Calculated properties

| Compound | System | Theory | Remark | Result |
|---|---|---|---|---|
| Rh(acac)(cod) adsorbed on Rh(211) | acac: acetylacetonate, cod: 1,5-cyclooctadiene | RPBE//rev-vdW-DF2 | the same calculation in rev-vdW-DF2 missed its lab check | ΔE_ads (negative for stable adsorption) 0.10 eV; formation energy taking Rh(s), CH4(g), H2O(g) and H2(g) as the reference states 15.76 eV |
| Si2H6(ad) on a Ru(0001) slab preloaded with 2.5 acac ligands per nm² | 1.59 nm² cell, acac: acetylacetonate | optB88-vdW//rev-vdW-DF2 | the same calculation in rev-vdW-DF2 missed its lab check on clean surfaces; an adsorbate has partly split; an adsorbed state may be short-lived; it may split as it lands | ΔE_ads (negative for stable adsorption) -3.82 eV |